Simulation summary

HfTiO4 in P-421m, -0.5% biaxial strain in the (001) plane by r²SCAN (remark: doubtful) => electron effective mass 4.44 m_0
NiAs-type barium monoxide, -1% equibiaxial strain in (10-10) by r2SCAN+D4 (remark: doubtful) => electron effective mass 0.56 m_0; vs measured: unstrained BaO (phase not stated): electron mass = 0.59 m_e (600 K, Hall mobility)
Rb2BaSn2Se4 in C2/m by SG4 => electron effective mass 0.32 m_0
C4H4O2 in P21, at 2 GPa by PBEsol+D3(BJ) => electron effective mass 1.65 m_0
trigonal GeP2O6F2 in P-3, #147 by r2SCAN+D3(BJ) => electron effective mass 0.76 m_0
monoclinic Cd3AsCl3 in Pm, #6 by LDA => electron effective mass 0.15 m_0
orthorhombic CsRbLi2Br4 in Imm2, #44 by r2SCAN+D3(BJ) => electron effective mass 0.39 m_0
wolframite indium niobate by GGA-PBEsol => electron effective mass 1.09 m_0
Ga2SeTe2 in Imm2, +2.25% uniaxial strain along [100] by GGA-PBEsol (remark: doubtful) => electron effective mass 0.11 m_0
trigonal Ba5TaSb3O15 in P3m1, #156 by GGA-PBEsol => electron effective mass 0.41 m_0
triclinic C20H16Br2 in P-1, #2, under biaxial strain of +1.5% in the (001) plane, other dimensions fixed by r2SCAN+rVV10 (remark: doubtful) => electron effective mass 1.59 m_0
cubic LiHfIrSn in F-43m, #216 by HSE06 => electron effective mass 4.96 m_0
orthorhombic PbMgSeTe in Pmn2_1, #31 by r²SCAN => electron effective mass 0.27 m_0
S in C2/c by TM (remark: doubtful) => electron effective mass 0.54 m_0
Lu2SSe2 in Immm by AM05 => electron effective mass 0.35 m_0
tetragonal Tl4CdHgSi2Te8 in P-42m, #111 by MVS (remark: doubtful) => electron effective mass 0.54 m_0